First-principles data

Formula, Symmetry, Case, Theory, Remark, Result
amorphous SiO2 with 4.1 OH per nm², -, "reaction [CHO2]* + HfCp(NMe2)3 → NMe2* + [CHO2]Hf(C5H5)(NMe2)2 (HfCp(NMe2)3 = (cyclopentadienyl)tris(dimethylamido)hafnium) at a full inhibitor layer of HCOOH (bound by HCOOH + OH* → CHO2* + H2O; 4.1 per nm²), 1.45 nm² cell", optB88-vdW//r2SCAN+rVV10, not checked against measurements; one patch of a glass that a learned potential made; the slab has a lower form, "ΔE‡ relative to the separated reactants 0.60 eV; ETS − EIS, with the adsorbed state as initial state (IS) 1.49 eV; energy of the adsorbed products relative to the separated reactants -0.45 eV; ΔE, separated reactants → separated products -0.68 eV"
"single Mn atom on Se-deficient freestanding monolayer InSe, one Se atom removed from the top surface", -, "adsorption geometry, approach from the underside", r2SCAN+rVV10, this method missed its lab check, height above the mid-plane of the sheet -4.09 Å
surface reaction HCl_ad → Cl_ad + H_ad on Mo(110) in the presence of 5.3 preadsorbed C per nm², -, lateral cell area: 1.12 nm², RPBE//rev-vdW-DF2, the surface itself rearranges; the layer rearranges into a lower form than its reference; the layer has a lower arrangement that the search missed; the saddle is mainly another motion than the bond's breaking, "reverse barrier height, Eb,rev, from products at infinite separation on the surface 2.50 eV"
amorphous phase of Al₂SiO₅, -, "reaction Al-O + H2O → Al-OH + H-O of one molecule with one Al-O bond, attack on the Al of an AlO5 unit at one 1.92 Å bond chosen for a low saddle point, leaving O shared by 3 Al at 124° and 127° to that bond", r2SCAN on r2SCAN+rVV10 geometries, the same calculation in r2SCAN+rVV10 missed its lab check on reaction energies; a learned potential made the glass; other bonds change too; the search is unsure in glasses with a metal, "energy of reaction from the separated gas molecule and glass, negative when energetically favored -1.24 eV"
amorphous In-Ga oxide (In:Ga = 2:1), -, "In atom (bonded to 5 O; 3.13 Å from the defect) at interstitial H (charge +1; as a hydroxyl; nearest metals Ga at 2.3 Å, Ga at 2.5 Å, In at 2.7 Å, In at 3.1 Å and In at 3.3 Å)", DFT (r2SCAN), "such values missed their lab check, which had only other elements; a learned potential made the glass; includes a lasting rearrangement of the glass", ¹¹⁵In quadrupolar coupling constant C_Q 135 MHz; η (EFG) 0.51
entrance-channel complex of the gas-phase ScBr₃ + SiH₃ → ScBr₂ + SiH₃Br abstraction, -, multiplicity = 2, ωB97X-D3(BJ), -, scandium–bromine distance for the bond that the reaction cleaves 2.47 Å; Sc-Br MBO (bond broken on reaction) 0.88; separation of the silicon and bromine atoms between which the reaction forms a bond 2.93 Å; Mayer bond order of the Si–Br bond formed in the reaction 0.26
gaseous InHCl2, -, name: dichlorohydridoindium, binary-encounter-Bethe (BEB) theory on Hartree-Fock orbitals with an ωB97M-V threshold, not checked against measurements, maximum total ionisation cross section by electron impact 10.2 Å²; position of the maximum in the electron ionisation cross-section 72 eV
"AlN(10-10), with one NH2 on each top Al and one H on each top N", -, "reaction N-H* + N-AlMeCl* → (N)2AlCl* + CH4 (later ligand exchange; following N-H* + AlMe2Cl → N-AlMeCl* + CH4; the grafted Al is bonded to one N and one NH2 of the surface), 0.93 nm² cell", ωB97M-V//r2SCAN+rVV10, not checked against measurements; may be largely strain, "reaction energy including product desorption 0.70 eV; ΔE(ads. products), pre-desorption reaction energy 0.52 eV; E_des of the gaseous product 0.18 eV"
Si₀.₅Ge₀.₅(100)-2×1 with one Cl saturating the dangling bond of each dimer atom, -, "etch step (*Ge)SiCl3 → *GeCl + SiCl2(g) (SiCl2 leaving; once the site has reacted with 2 Cl2), at the Si that starts bonded to Cl at 2.07, Cl at 2.07, Cl at 2.08, Cl at 2.69 and Ge at 2.55 Å, whose 2.07 Å bond breaks, whose 2.55 Å bond breaks, 1.22 nm² cell", transition-state theory on r2SCAN+rVV10, this method missed its lab check on barriers; includes the strain of a crowded layer; one random arrangement of the alloy, log10 of the first-order rate constant (s⁻¹) for crossing the reaction barrier at 25 °C -6.2; log10 of the first-order rate constant (s⁻¹) for crossing the reaction barrier at 250 °C 2.2; log10 of the first-order rate constant (s⁻¹) for crossing the reaction barrier at 600 °C 6.7
amorphous phase of TiO₂, -, "one Ar atom, at one supercell's bottleneck, ringed by 5 Ti and 5 O atoms and centred 1.46 Å from the nearest atom of the empty host, with a closest Ar–O contact of 2.40 Å", r2SCAN on r2SCAN+rVV10 geometries, not checked against measurements; a learned potential made the glass; bonds of the glass change; a lower path may be missing, "energy barrier for permeation from the gas phase to the highest saddle point on the most favourable path through the glass 4.65 eV; diffusion energy barrier ΔE_diff (top of the easiest pathway through the glass, with the lowest-energy site as zero) 3.30 eV"
rutile GeO2, P42/mnm, "F on O's site next to a vacancy of O, in its lowest form at each charge", DD-r2SCAN, not checked against measurements, "relaxation volume in charge state +1 with the Fermi level at the valence band maximum 3.2 Å3; V_rel (q = +1, EF = CBM) 11.5 Å3; rate of change of the formation energy with equibiaxial tensile strain in (001), charge +1, Fermi level at the top of the valence band -203 meV/%; strain coefficient of the formation energy for uniaxial stress along [100], tension positive, charge state q = +1, EF = VBM -53 meV/%"
hexagonal La₂O₃, P-3m1, "N(O) center, charge 0, spin 1/2, on the O site with 6 La at a mean 2.73 Å, about D3d symmetry, nucleus: La with 6 O at 2.35 to 2.73 Å and 1 N at 2.76 Å, 2.76 Å from the atom with the most spin, mean of 6 alike", r2SCAN on HSE06 geometries, the isotropic part lacks core polarization, ¹³⁹La isotropic hyperfine coupling constant 5.99 MHz; axial component T of the ¹³⁹La A-tensor (A∥ = a_iso + 2T) 10.4 MHz
N occupying the oxygen site in amorphous 2:1:1 In-Ga-Zn oxide, -, "oxygen position formerly bound to gallium (1.84 Å), zinc (1.86 Å) and indium (2.14 Å)", DFT (r2SCAN), "a learned potential made the glass; not checked against measurements, and a related check on crystals missed; a single hole may be bound too weakly; one site in one model; includes a lasting rearrangement of the glass", effective correlation energy U -0.43 eV
shorted MIM capacitor with a wurtzite Al₀.₆₇Sc₀.₃₃N(0001) dielectric and Mo(110) electrodes, -, "8 cation planes thick, ordered alloy with zigzag chains of the rarer cation, bcc Mo strained to fit the film, abrupt single-domain model, with 2/3 N added for each outermost cation at its top interface, polarized toward the top interface", r2SCAN+rVV10, not checked against measurements, out-of-plane polarization ratio P_mid-film/P_bulk 103 %
Co + In system (two neutral atoms in free space), -, "lowest-energy state found, with respect to the isolated atoms", scalar-relativistic CCSD(T), not checked against measurements, E_int at R = 1.6 Å 10.80 eV; E_int at R = 2 Å 0.714 eV; E_int at R = 2.2 Å -0.625 eV
"the aqueous conversion of [RuO3(OH)(H2O)] (trigonal bipyramidal, doublet) to [RuO3(OH)] (tetrahedral, doublet)", -, balanced by liquid water, LC-ωPBE-D3(BJ)/SMD//B3LYP-D4 with no outer waters, not checked against measurements, "standard Gibbs energy change (ΔG°, 25 °C) -7.1 kJ/mol"
wurtzite-type Al₀.₇₅Y₀.₂₅N(0001) capacitor with Ta-terminated TaN(111) electrodes at zero bias, -, "8 cation layers, cation-ordered alloy with the minority species in zigzag chains, rocksalt-structured TaN strained into lattice match with the film, sharp-interface monodomain model, layers indexed from the interface at the tail of P", r2SCAN+rVV10, not checked against measurements; the electrode is strained by up to 7.8%; an electrode reconstructed, out-of-plane component of the cation–anion relative polar displacement for cation layer 1 0.57 Å; out-of-plane component of the cation–anion relative polar displacement for cation layer 2 0.59 Å; out-of-plane component of the cation–anion relative polar displacement for cation layer 3 0.58 Å; out-of-plane component of the cation–anion relative polar displacement for cation layer 4 0.57 Å; out-of-plane component of the cation–anion relative polar displacement for cation layer 5 0.57 Å; out-of-plane component of the cation–anion relative polar displacement for cation layer 6 0.58 Å
"amorphous WO3 with 4.1 OH per nm² (a model of tungsten's native oxide) versus methylated amorphous SiO2 (a model of SiOCH), with 2.8 Si-CH3 and 1.4 OH per nm²", -, "initial uptake of bis(ethylcyclopentadienyl)ruthenium after the inhibitor (dimethylamino)trimethylsilane (100 Pa; a full layer wherever it stays), gas-phase precursor at a pressure of 10 Pa", transition-state theory on optB88-vdW//r2SCAN+rVV10 (no better than guessing on published processes), "r2SCAN+rVV10 missed its lab check on sticking probabilities; first steps on ideal surfaces, not a film's selectivity; one patch of a glass that a learned potential made; the slab may have a lower form; this approach missed its lab check on selectivity; uptake on oxidised W is rough", log10(rate on oxidised W / rate on SiOCH) at 150 °C -11.2; log10(rate on oxidised W / rate on SiOCH) at 250 °C -10.0; log10(rate on oxidised W / rate on SiOCH) at 350 °C -9.2
Si₃H₈* + F* → SiH₃SiH₂SiH₂* + HF* on the Si-terminated C49-TiSi₂(021) surface (lattice parameters a < c < b), -, -, harmonic transition-state theory on optB88-vdW//rev-vdW-DF2, "the same calculation in rev-vdW-DF2 missed its lab check on barriers; an adsorbate has partly split; the surface itself rearranges; a lower path, on which other bonds change too, may exist; a much lower path may exist", "log10 of the site-normalized forward rate constant in s⁻¹ at unit coverages, 200 °C -8.9; log10 of the site-normalized forward rate constant in s⁻¹ at unit coverages, 300 °C -5.0; log10 of the site-normalized forward rate constant in s⁻¹ at unit coverages, 400 °C -2.3"
"OH/NH-covered β-Si₃N₄(0001), with 6.0 OH nm⁻² and 6.0 NH nm⁻²", -, "reaction O-H* + MoO2Br2 → O-MoOBr2(OH)*, surface cell area 1.50 nm², p = 10 Pa", transition-state theory on optB88-vdW//r2SCAN+rVV10, "r2SCAN+rVV10 missed its lab check on sticking probabilities; a lower path may exist; the product can fall back, so it assumes a further step that takes 1 s; the slab has a lower form; with estimated vibrations", "log10 of the site-normalised net rate (s⁻¹) at 150 °C, parallel reactions not considered -6.5; log10 of the site-normalised net rate (s⁻¹) at 250 °C, parallel reactions not considered -7.7; log10 of the site-normalised net rate (s⁻¹) at 350 °C, parallel reactions not considered -8.6; log10 of the site-normalised net rate (s⁻¹) at 450 °C, parallel reactions not considered -9.3"
metal-ferroelectric-metal stack of (001)-oriented P4mm PbTiO₃ and V(001) electrodes at zero bias, -, "16 cation planes thick, ending in TiO2 below and PbO above, bcc V strained to fit the film, abrupt single-domain model, polarized toward the top interface, at the interface that the polarization points away from", r2SCAN+rVV10, not checked against measurements; the electrode is strained by up to 7.9%, surface density of contacts between the film's O and the electrode's V 13.3 per nm²; minimum distance between O in the film and V in the electrode 1.89 Å; mean interfacial bond length between film O and electrode V 1.89 Å; surface density of contacts between the film's Ti and the electrode's V 26.6 per nm²; minimum distance between Ti in the film and V in the electrode 3.03 Å; mean interfacial bond length between film Ti and electrode V 3.03 Å
non-crystalline In–Ga–Zn oxide with [In]:[Ga]:[Zn] = 2:2:1, -, "O atom (bonded to 2 In and 1 Ga at 1.87 to 2.15 Å), quenched, defect-free, sample ID 8", HSE06 on r2SCAN geometries, such values missed their lab check; a learned potential made the glass, C_Q(¹⁷O) 5.19 MHz
the gas-phase reaction W(OiPr)6 + NH3 → W(NH2)(OiPr)5 + iPrOH, -, -, r2SCAN-D4//PBE0-D3(BJ), not checked against measurements; the barrier from the reactants' complex may be much higher, "ΔH‡ (298 K), one step, relative to separated reactants 112.5 kJ/mol"
GaAs, F-43m, "under a constant hydrostatic tension of 2 GPa, in shear on (111) along [11-2], other stresses relaxed, stress and strain counted from the hydrostatic state", DFT (r2SCAN), -, minimum eigenvalue of the acoustic tensor at 31.5% shear strain 4.4 GPa
amorphous Ta2O5 with 4.7 OH per nm², -, "reaction O-H* + MoCl5 → O-MoCl4* + HCl at a full inhibitor layer of acetylacetone (enol) (bound by Hacac + OH* → C5H7O2* + H2O; 3.1 per nm²), less one molecule per cell,, 1.27 nm² cell, gas at 10 Pa", transition-state theory on rev-vdW-DF2//r2SCAN+rVV10, not checked against measurements; one patch of a glass that a learned potential made; the slab has a lower form; with estimated vibrations, "Arrhenius activation energy referenced to the adsorbed state at 400 °C 0.62 eV; log10 of the first-order rate constant for reaction of the adsorbed species, in s⁻¹, at 400 °C 8.6; log10(k_rev/s⁻¹) at 400 °C 6.6; log10 of the reactive sticking coefficient at 400 °C -0.2"
bare W(100) surface, -, "one impact of a neutral 25 eV He atom, perpendicular impact on a slab at 0 K, lateral offsets of 1.29 and 1.64 Å from two uppermost W atoms, depth positive below the highest host atom and negative above", r2SCAN molecular dynamics, "one trajectory, not a mean", distance between the projectile and the closest atom at time 12.5 fs 1.35 Å; distance between the projectile and the closest atom at time 15.2 fs 1.22 Å; distance between the projectile and the closest atom at time 27.4 fs 1.40 Å; distance between the projectile and the closest atom at time 37.4 fs 1.10 Å; distance between the projectile and the closest atom at time 38.9 fs 1.32 Å; distance between the projectile and the closest atom at time 50 fs 1.21 Å
gaseous IrH2F2⁻, -, "singlet, anion of: difluorodihydridoiridium", ωB97M-V//ωB97X-D3(BJ), -, singlet-to-triplet electronic energy change 0.37 eV
"4H-SiC(0001), with one H on each top Si atom", -, "etch step (*C)3SiH + H(g) → (*C)2SiH2 + *C• (H• breaking the Si-C back bond, from the Si side), 0.98 nm² cell", transition-state theory on r2SCAN+rVV10, this method missed its lab check on barriers; a lower path may exist; on the hexagonally stacked one of this polytype's two terraces; semilocal DFT tends to lower or remove radicals' barriers, log base 10 of the number of barrier crossings per second per open site from the gas at 25 °C and 1 Torr -4.6; log base 10 of the number of barrier crossings per second per open site from the gas at 250 °C and 1 Torr -0.5; log base 10 of the number of barrier crossings per second per open site from the gas at 600 °C and 1 Torr 1.6
"θ-TaN(0001), with a full layer of NH in the places of the next N", -, surface Ta atom (bonded to 6 N; 4.1 Å below the surface's top heavy atom; one of 12 alike), PBEsol ΔSCF on r2SCAN+rVV10 geometries, "its lab check passed, but had no case like this; an idealized termination; the slab is probably too thin, so it may be 0.4 eV off; its calibration, in a metal, may not carry over", "EB(Ta 4f7/2) (EF = 0, calibrated to one experimental line) 22.86 eV"
La-doped wurtzite AlN with La on 8.33% of cation sites, -, "no applied stress, one quasirandom Al₄₄La₄N₄₈ supercell, single-domain homogeneous reversal by way of the h-BN-type structure", DFT-LDA, not checked against measurements, "ΔEsw (switching barrier) 230.0 meV per formula unit; ΔE(reversed − initial), same dopant site occupancy 1.0 meV per formula unit; spontaneous polarisation along c, taken as half the switched charge 128.2 μC/cm2"
ScAl₇N₈, Cm, "Y(Sc) center, alloy with ordered site occupancies", hybrid DFT (HSE06), the host's gap may be too narrow, (+/0) level relative to the valence band maximum 0.50 eV; (+/0) level's depth below the conduction band minimum 4.88 eV
β-Ga2O3, C2/m, interstitial K, DFT (r2SCAN), -, "nearest-neighbour K–O distance, charge state +1 2.16 Å"